Computed values

According to r2SCAN meta-GGA, a (01-12)-oriented surface of Hf2TaC2N (P-3m1, trigonal) has a work function of 2.8 eV.

According to r2SCAN meta-GGA, MgMn4Ge3 (Ama2, orthorhombic) has a ρ of 6.35 g/cm^3, an E_hull (compound itself excluded from the hull) of 60 meV atom⁻¹, an energy of cohesion of 3.45 eV atom⁻¹ and a Fermi-level density of states of 0.47 per eV per atom.

At the r²SCAN+U level, LuTiO3 (Cc, monoclinic) shows a largest atomic magnetic moment of 0.67 Bohr magnetons, a saturation magnetization of 0.00 T and a lowest energy among non-FM spin configurations, referenced to FM of -3 meV per magnetic atom.

According to r2SCAN meta-GGA, TiMoSi2 (P2_1/m, monoclinic) has a formation energy of -0.5 eV atom⁻¹.

At the r²SCAN+rVV10 level, La2PdAg2Bi4 (Amm2, orthorhombic) shows a formation energy of -0.6 eV atom⁻¹.

According to r²SCAN+U+rVV10, V2MoO7 (P21) has a ρ of 4.90 g/cm^3 and an E_hull (compound itself excluded from the hull) of 18 meV atom⁻¹.

According to DFT (PBEsol), VRuAs (P-62m, hexagonal) has a bulk modulus of 211 GPa.

At the r²SCAN+rVV10 level, Ag3RuCl6 (C2, monoclinic) shows a largest atomic magnetic moment of 0.67 Bohr magnetons, a saturation magnetization of 0.00 T and a lowest energy among non-FM spin configurations, referenced to FM of -6 meV per magnetic atom.

According to r²SCAN+rVV10, Pb5Ti6SnO18 (Pmm2, orthorhombic) has a modulus of rigidity (G) of 48 GPa and a modulus of elasticity of 121 GPa.

At the r2SCAN meta-GGA level, a (111)-oriented surface of zinc-blende VN shows an E_surf of 1.5 J/m².

At the r2SCAN meta-GGA level, tetragonal CoSe shows a largest atomic magnetic moment of 1.66 Bohr magnetons, a saturation magnetization of 0.00 T, a magnitude of the spin polarization at the Fermi level of 0.00 % and a lowest energy among non-FM spin configurations, referenced to FM of -58 meV per magnetic atom.

According to r2SCAN meta-GGA, a (211)-oriented surface of HfTaOs4Al2 (P4/mmm, tetragonal) has an E_surf of 3.2 J/m².

At the r²SCAN+rVV10 level, PtSn3O5 (C2/c) shows a ρ of 8.87 g/cm^3, an E_hull (compound itself excluded from the hull) of 61 meV atom⁻¹, an energy of cohesion of 5.07 eV atom⁻¹ and a Fermi-level density of states of 0.08 per eV per atom.

At the r2SCAN meta-GGA level, Ag2CuPS4 (I-4, tetragonal) shows a V/N of 20 Å³ per atom.

At the HSE06 hybrid DFT level, Ba3Sr6La6Al6Re4O35 (Immm) shows a theoretical bandgap energy of 2.7 eV.

According to r2SCAN meta-GGA, TiCr2Ir3 (P4/mmm, tetragonal) has a ρ of 14.23 g/cm^3, an E_hull (compound itself excluded from the hull) of 97 meV atom⁻¹, an energy of cohesion of 5.93 eV atom⁻¹ and a Fermi-level density of states of 0.95 per eV per atom.